Simulation summary

A Ga dopant on a Mg site (site 1 of 2) in trigonal Mg2SiO4 in P-3m1 (1 in 12) was studied in vdW-DF-cx (remark: doubtful: it includes the strain energy of another functional's geometry), where its ΔE_sub equals 4.44 eV. A Co dopant on a Cu site in monoclinic copper chromium gallium oxide Cu2CrGaO4 in C2/m (1 in 8) was studied in DFT (r2SCAN), where its ΔE_sub equals 0.48 eV. A Mn dopant on a Cu site in hexagonal BaMgCu2 intermetallic in P63/mmc (1 in 16) was studied in hybrid DFT (HSE06), where its ΔE_sub equals 0.67 eV. Br substituting for Se (6-fold site) in Sb2Se2Te in R3m (1 in 14) was studied in rVV10, where its ΔE_sub equals -0.30 eV. A Bi dopant on a Pt site in cubic PtAg3 intermetallic in Pm-3m (1 in 8) was studied in MS1 (remark: doubtful: it includes the strain energy of another functional's geometry), where its ΔE_sub equals -0.17 eV. An As dopant on a Bi site in rhombohedral Bi2Sb2Te3 in R-3m (1 in 8) was studied in PET-OMAD-S+D3(BJ) (machine-learned potential), where its ΔE_sub equals 0.18 eV. A Te dopant on an As site (site 1 of 4) in trigonal AlGa2As2Sb in P3m1 (1 in 12) was studied in PET-OMAD-S (machine-learned potential), where its ΔE_sub equals 0.22 eV. Within r2SCAN+rVV10, a Sb dopant on a Se site (site 2 of 2) in monoclinic Se2S in P21 (1 in 24) (remark: doubtful: it includes the strain energy of another functional's geometry) is found to have a ΔE_sub of 0.36 eV. Within hybrid DFT (HSE06), a P dopant on a N site in trigonal WCrCN in P3m1 (1 in 9) is found to have a ΔE_sub of 1.45 eV. Within r2SCAN+rVV10, a Ni dopant on a Cr site in orthorhombic CrSbSe3 in Pnma (1 in 8) (remark: doubtful: it includes the strain energy of another functional's geometry) is found to have a ΔE_sub of 1.72 eV. Within hybrid DFT (HSE06), a Cd dopant on a Bi site in hexagonal Ca5Bi3 intermetallic in P63/mcm (1 in 12) is found to have a ΔE_sub of 1.98 eV. Within DFT (r2SCAN), a Ge dopant on a Sb site (next to 1 Al and 3 In) in trigonal Al5InP4Sb2 in P3m1 (1 in 6) is found to have a ΔE_sub of -0.15 eV. Within r2SCAN-L, W substituting for Mo in MoRu2Ni2 in I4mm (1 in 5) (remark: doubtful: it includes the strain energy of another functional's geometry) is found to have a ΔE_sub of 0.13 eV. Within r2SCAN+D3(BJ)-ATM, Cu substituting for Hg (site 3 of 3) in Hg3Zn3SeTe5 in Pm (1 in 6) is found to have a ΔE_sub of 0.42 eV. Ag substituting for Zn in ZnAl2Se3Te in P1 (1 in 5) was studied in DFT (PBEsol), where its ΔE_sub equals 1.64 eV. Within DFT (LDA), Si substituting for P (site 2 of 2) in Hg2Ge2P3As in C2 (1 in 12) (remark: doubtful: it includes the strain energy of another functional's geometry) is found to have a ΔE_sub of 0.66 eV.